DFT results

Within r²SCAN+rVV10, Pt4SnGe3Te4 (R3) is found to have a density of 10.62 g/cm³, an energy above competing phases of 37 meV/atom and a cohesive energy of 4.67 eV/atom.
Within Meep, on r²SCAN+rVV10 with the gap of HSE06, AgBi8Cu7O8S8 (P-4m2) is found to have a wire-grid extinction ratio at 248 nm of 57.1 dB and a wire-grid transmittance at 248 nm of 40 %.
WMoO6 (P2_1/c) (spin-restricted) was studied in DFT-r2SCAN, where its energy of formation equals -2.19 eV/atom.
Within DFT-r2SCAN, Lu2MgTiO6 (P2_1/c) is found to have a bulk modulus of 183 GPa.
KAu2 (Fd-3m) was studied in DFT-r2SCAN, where its resistivity at 300 K of a square wire 8 nm wide in r2SCAN equals 46.9 μΩ cm.
YbW4C4 (I4/m) was studied in DFT-r2SCAN, where its density equals 14.17 g/cm³, its energy above competing phases equals 42 meV/atom, its cohesive energy equals 7.31 eV/atom and its states at Fermi level equals 0.49 per eV per atom.
Within DFT-r2SCAN, Mg6ZnBe5Si6O24 (P1) is found to have a net moment of 0.00 μB/atom.
SrFe2S3 (Pmc2_1) was studied in DFT-r2SCAN, where its density equals 3.83 g/cm³, its energy above competing phases equals 42 meV/atom and its cohesive energy equals 4.48 eV/atom.